First-principles data

Compound; Case; Functional; Remark; Zn 2p3/2 binding energy (referenced to the vacuum level of the adsorbate-free surface, calibrated to one measured line) [eV]
hydroxylated wurtzite ZnO(0001), with 5.6 bridging OH per nm²; "surface Zn atom (bonded to 3 O, and to N of the adsorbate; 1.2 Å below the adsorbate-free surface's top heavy atom; one of 2 alike) beside the adsorbed product of the step OH* + NH3 → NH2* + H2O, coverage 0.92 per nm²"; HSE06 ΔSCF on r²SCAN+rVV10 geometries; "the slab has an unscreened polarization field; the slab's own field lowers the top's lines by roughly 0.2 eV against the substrate's; its calibration, in a metal, may not carry over; the product may have lower forms"; 1024.24